Simulation summary

When a-S0.45As0.4Ga0.15 is calculated with r²SCAN+D3 (remark: a learned potential made the glass), the energy of formation is -0.235 eV/atom.

When amorphous arsenic-antimony-selenium (40 at.% As, 10 at.% Sb and 50 at.% Se) is calculated with r²SCAN+D3 (remark: a learned potential made the glass), the energy of formation is -0.0427 eV/atom.

When a-S0.425As0.24Ge0.22Ga0.115 is calculated with r²SCAN+D3 (remark: a learned potential made the glass), the energy of formation is -0.236 eV/atom.

We ran r2SCAN on a-Mg0.41Al0.35Ta0.24Ox (remark: a learned potential made the glass) and found that its energy of formation is -2.994 eV/atom.

When a-La0.5Si0.37Ta0.13Ox is calculated with r2SCAN (remark: a learned potential made the glass), the energy of formation is -3.378 eV/atom.

We ran r2SCAN on amorphous magnesium silicon oxynitride (Mg0.5Si0.5O1.167N0.222) (remark: a learned potential made the glass) and found that its energy of formation is -2.602 eV/atom.

We ran r²SCAN+D3 on a-Se0.665Ge0.185Si0.15 (remark: a learned potential made the glass) and found that its energy of formation is -0.279 eV/atom.

When a-S0.66As0.19Ge0.15 is calculated with r²SCAN+D3 (remark: a learned potential made the glass), the energy of formation is -0.166 eV/atom.

We ran r2SCAN on a-Si0.7La0.3Ox (remark: a learned potential made the glass) and found that its energy of formation is -3.16 eV/atom.

When amorphous Ge16Se43.7Te40.3 is calculated with r²SCAN+D3 (remark: a learned potential made the glass), the energy of formation is -0.0251 eV/atom.

When a-Si0.45Y0.36Ta0.19Ox is calculated with r2SCAN (remark: a learned potential made the glass), the energy of formation is -3.236 eV/atom.

We ran r²SCAN+D3 on a-S0.408Te0.272Ge0.19Ga0.13 (remark: a learned potential made the glass) and found that its energy of formation is -0.281 eV/atom.

When a-S0.73Ge0.27 is calculated with r²SCAN+D3 (remark: a learned potential made the glass), the energy of formation is -0.217 eV/atom.

When a-S0.45Ge0.4Si0.15 is calculated with r²SCAN+D3 (remark: a learned potential made the glass), the energy of formation is -0.241 eV/atom.

We ran r2SCAN on amorphous Si₁₄.₁Mg₁₁.₇Ta₉.₇Al₄.₈O₃₅.₈N₂₃.₈ (remark: a learned potential made the glass) and found that its energy of formation is -2.145 eV/atom.

When amorphous arsenic-tellurium-selenium (60 at.% As, 20 at.% Te and 20 at.% Se) is calculated with r²SCAN+D3 (remark: a learned potential made the glass), the energy of formation is 0.0729 eV/atom.